Hg in #166, structure optimized with r2SCAN by r2SCAN + Boltzmann transport with a constant mean free path (remark: not checked against measurements; the lattice has imaginary phonons at 295 K in one or more functionals) → transverse orbital magnetoresistance ratio averaged over three axes for field times mean free path of 100 T nm 0.42 %, transverse orbital magnetoresistance ratio averaged over three axes for field times mean free path of 1000 T nm 21 %, relative resistivity change from orbital motion in a longitudinal magnetic field, averaged over three axes at Bℓ = 100 T nm 0.33 %, relative resistivity change from orbital motion in a longitudinal magnetic field, averaged over three axes at Bℓ = 1000 T nm 16 %
bare TiN(100), Cl atom (bonded to Mo, and to Ti of the surface; one of 2 alike) of intact adsorbed MoO2Cl2, coverage 0.86 per nm² by r2SCAN ΔSCF on r2SCAN+rVV10 geometries (remark: not checked against measurements) → BE(Cl 2p3/2) + Φ(adsorbate-free surface) − BE(Cl 2p3/2, Cl bonded to Mo in MoO2Cl2 gas) -4.88 eV, initial-state term of ΔEB(Cl 2p3/2) relative to Cl attached to Mo in MoO2Cl2 gas, after adding the work function Φ of the adsorbate-free surface -2.64 eV, final-state term of ΔBE(Cl 2p3/2) vs. Cl bonded to Mo in gas-phase MoO2Cl2, after adding the work function Φ of the adsorbate-free surface -2.24 eV
amorphous SiO2 surface with 4.1 fluorine atoms per square nanometer, etch step (*O)SiF3 + HF(g) + HF(g) → *OH + HF(g) + SiF4(g) (HF breaking the last Si-O back bond, with a second HF as the proton's relay; once the site has reacted with 1 HF), reaction site: Si, initial bonds to F: 1.56, 1.57 and 1.57 Å, to O: 1.61 Å, bond broken: 1.61 Å, cell area: 1.45 nm² by rev-vdW-DF2//r2SCAN+rVV10 (remark: not checked against measurements; one patch of a glass that a learned potential made; one site of one small amorphous model; the surface is metastable, as it has a lower form) → E(slab with both reactants co-adsorbed) − E(slab) − ΣE(isolated molecules) -0.62 eV, net energy change from isolated reactants to isolated products -0.24 eV, ΔEr for the most favorable site identified (isolated reactants → isolated products) -0.30 eV, adsorbed product complex energy with respect to the isolated reactants -0.83 eV, E(both gaseous products desorbed) − E(both adsorbed) 0.59 eV
Ir in #225, isolated 1.78 nm thick (111) slab, slab of 8 atomic layers, ordered F adlayer (7.8 atoms/nm²) on the top surface by PBEsol on rescaled r2SCAN geometries (remark: not checked against measurements) → [E(slab + n F) − E(slab) − (n/2) E(F2)]/n without ZPE -2.36 eV
cobalt silicide CoSi in #198, Nb substitutional on Co by RPBE (remark: not checked against measurements; it's magnetic in only some functionals) → defect formation energy relative to the lowest-energy Nb site at the Co-rich limit where a native defect becomes spontaneous 2.88 eV, defect formation energy relative to the lowest-energy Nb site at the Si-rich limit where a native defect becomes spontaneous 0.00 eV, E_f − E_f,min for Nb sites at mid-range chemical potentials 1.16 eV
S occupying Cu sites at the (211) twin boundary of θ-CuAl2, solute on the Cu site 1.4 Å away from the interface plane, boundary area of 0.74 nm² per solute atom by r²SCAN (remark: not checked against measurements; the solute relaxes over 1 Å off that site) → E_seg vs. substitutional solute in bulk CuAl2 (E_seg < 0: segregation favored) -0.40 eV
3-atom platinum nucleus on the clean TaC(100) surface, most stable configuration found, no reaction with the surface by GGA-PBEsol (remark: the same calculation in r2SCAN+rVV10 missed its lab check) → average adatom–adatom binding energy per atom of the cluster, isolated-adatom reference (positive = attractive) 0.50 eV, binding energy of one atom to the rest of the adsorbed cluster, relative to an isolated adatom (positive if bound) 0.74 eV, E/atom above the bulk metal 0.52 eV
(110) ZnF2 with one additional ZnF2 unit, reaction Zn* + 2 F* + Sn(acac)2(g) → ZnF(acac)(g) + SnF(acac)(g) at the added Zn atom (originally bonded to 5 F), surface area of 1.65 nm² per cell by rev-vdW-DF2//r2SCAN+rVV10 (remark: r2SCAN+rVV10 missed its lab check on which materials etch) → energy change of the overall reaction per etched atom 1.14 eV
gas-phase protolysis Ni(CH2CHCH2)Cp + HCl → NiCpCl + CH3CHCH2 by PW6B95-D3(BJ)//ωB97X-D3(BJ) (remark: the same calculation in ωB97M-V missed its lab check on transition metals' reaction enthalpies) → enthalpy of reaction at 298 K -78.1 kJ mol⁻¹
lutetium ruthenium boride LuRu3B2 in #191, structure optimized with r2SCAN by PBEsol + Boltzmann transport with a constant relaxation time (remark: the same calculation in r2SCAN missed its lab check on Hall coefficients for a constant mean free path) → initial slope dρ_H/dB of the ordinary Hall resistivity for B ∥ a at 295 K (negative if electron-like) 1.82 ×10⁻¹⁰ m³/C, ordinary Hall coefficient R0 in the low-field limit (T = 295 K, H ∥ c, negative for electrons) 3.12 ×10⁻¹⁰ m³/C, low-field ordinary Hall constant at 295 K, averaged over field directions (positive if hole-like) 2.25 ×10⁻¹⁰ m³/C
α-AlF3(01-12) at its fivefold-coordinated site, ligand transfer F* + BCl3 → Cl* + BFCl2, which hands Cl to a top Al atom (originally bonded to 5 F), surface area of 1.92 nm² per cell by transition-state theory on ωB97M-V//r2SCAN+rVV10 (remark: r2SCAN+rVV10 missed its lab check on barriers; a lower path may exist; the products lie above the transition state; the saddle may be that of another motion) → base-10 logarithm of the forward rate constant in s⁻¹ at 150 °C, with the adsorbed state as the initial state 7.5, base-10 logarithm of the forward rate constant in s⁻¹ at 250 °C, with the adsorbed state as the initial state 8.6, base-10 logarithm of the forward rate constant in s⁻¹ at 350 °C, with the adsorbed state as the initial state 9.3
Si, substitutional Mo, charge -1, spin 1/2, about D2d symmetry, nucleus: Mo with 4 Si at 2.41 Å, part of the defect and with the most spin by HSE (remark: not checked against measurements) → quadrupole coupling constant e²qQ/h of ⁹⁵Mo -3.23 MHz, EFG asymmetry parameter η 0.00
reaction CH3C(O)OOH + GeH(OH)(SiH3)2 → CH3COOH + GeH(OH)(SiH3)(OSiH3) in aqueous solution, purely implicit solvation in pure water, undissociated molecules at 1 M by PBE0-D3(BJ)/SMD//B3LYP-D4 (remark: checked against only a few measurements) → ΔrG(25 °C) -426.2 kJ mol⁻¹
gas-phase dissociative electron attachment e⁻ + Zr(NEtMe) → Zr + NEtMe⁻ by B2GP-PLYP-D3(BJ)//ωB97X-D3(BJ) (remark: not checked against measurements; a ground state's spin is unsure; an atom's spin-orbit lowering may be too small) → 0 K thermochemical limit for the reaction 2.94 eV
amorphous InGaZnO4 of low density (5.24 g/cm³), Ga atom (bonded to 4 O; 3.91 Å from the defect) at interstitial H (charge -1; as H on metal; nearest metals In at 1.8 Å, Zn at 2.7 Å, Zn at 2.7 Å, Ga at 2.9 Å and Ga at 3.3 Å) by HSE06 on r2SCAN geometries (remark: such values missed their lab check; a learned potential made the glass; usually not the lowest form at this charge) → ⁷¹Ga quadrupolar coupling constant C_Q 12.6 MHz
the aqueous cleavage of the Si-H bond of SiH(GeH3)F-H (a cluster model of SiGe) by OH⁻, 3 further explicit waters, etchant at 1 mol/L, associative path by PBE0-D3(BJ)/SMD//B3LYP-D4 (remark: this method missed its lab check) → Gibbs free energy of association of the separated reactants into the reactant complex at 25 °C 33.2 kJ mol⁻¹, G(first intermediate, adduct) − G(separated reactants) at 25 °C -16.2 kJ mol⁻¹, G_rel of intermediate 2 after bond scission and attachment of a new group to the center (25 °C, reference: separated reactants) 8.4 kJ mol⁻¹, Gibbs free energy change from the separated reactants to the product complex at 25 °C -90.5 kJ mol⁻¹